Calculated properties

PBEsol gives the band of the O-H stretch of OH bonded to Si (3 modes per cell) at the reacting site before the step O-H* + SiMe3Cl → O-SiMe2Cl* + CH4 on Q³ α-cristobalite SiO2(101) surface (4.9 SiOH nm⁻²) (lateral cell size 1.6 nm²) an average length of the bonds undergoing the stretching vibration of 0.979 Å.
r2SCAN+rVV10 predicts that the band of the Ge-O stretch of OH bonded to Ge (one mode per cell) at the reacting site after the step O-H* + Hf(NEtMe)4 → O-Hf(NEtMe)3* + HNEtMe on OH/H-terminated Ge(100)-(2×1) (one of each per dimer, all OH on the same side of the dimer row) (lateral cell size 1.3 nm²) (remark: the product may have lower forms) has an average length of the bonds undergoing the stretching vibration of 1.797 Å and a bond-parallel Cartesian force constant k∥ between the two bonded atoms of 18.7 eV/Å².
HSE06 on r2SCAN geometries predicts that a Ga atom (bonded to 4 O at 1.82 to 1.89 Å) in amorphous In-Ga-Zn-O (In:Ga:Zn = 4:2:3) (defect-free, melt-quenched sample 6) (remark: such values missed their lab check; a learned potential made the glass) has a NQCC C_Q for Ga-71 of 18.8 MHz.
HSE06 gives a vacant O site with H and F introduced, near the interface of amorphous HfO2 on amorphous In3GaZn2O8 (0.5 angstroms inside the In3GaZn2O8 (amorphous) from interface 1) (remark: one site in one model; a lower structure may be missing; not checked against measurements) a ΔE_pass vs. gas-phase H2 and F2 molecules, negative if exothermic, EF at the mid-gap of a-In3GaZn2O8 of -5.43 eV and a passivation reaction energy (negative if exothermic) from HF (Fermi level at mid-gap of amorphous In3GaZn2O8) of -2.53 eV.
r2SCAN+rVV10 gives a free-standing (110) film of 5 cation layers cut from polar orthorhombic (Pmn21) HfO2 (indexed on a 3.4 × 5.1 × 3.8 Å cell, bare) (remark: this method missed its lab check) an interlayer relaxation between cation layers 1 and 2 relative to the bulk (numbered from the surface, averaged over both faces) of -1.2 % and an interlayer relaxation between cation layers 2 and 3 relative to the bulk (numbered from the surface, averaged over both faces) of 0.1 %.
ωB97M-V/SMD//B3LYP-D4 gives Si–Ge bond oxidation in SiH(GeH3)(OH)-GeH3 (SiGe cluster model) by aqueous H2O2 (1 M etchant, +3 explicit H2O, multi-step oxidation) (remark: this method missed its lab check) an electronic energy of the product complex relative to the isolated reactants of -500.8 kJ/mol.
RPBE//rev-vdW-DF2 gives the reaction Ni(Me-amd)2(g) → Ni(s) + 2 CH3NCCH2(g) + 2 HCN(g) + 3 H2(g) (Me-amd: N,N'-dimethylacetamidinate) (remark: this method missed its lab check, putting depositions too far uphill) an electronic contribution to the reaction energy of 5.05 eV, a reaction free energy ΔG(T = 200 °C, pi = 1 bar for each gas) of -0.07 eV, a reaction free energy ΔG(T = 300 °C, pi = 1 bar for each gas) of -0.94 eV and a reaction free energy ΔG(T = 400 °C, pi = 1 bar for each gas) of -1.82 eV.
rev-vdW-DF2 predicts that Ti(CH3NCH2) adsorbed on Si-terminated TiSi2(111) (Strukturbericht C54) has a net adsorbate charge (Bader partitioning of the electron density) of 0.47 e, an adsorbate-induced work function change, one adsorbate per 1.36 nm² of -0.51 eV and a wavenumber of the stiffest harmonic adsorbate mode of 3011 cm-1.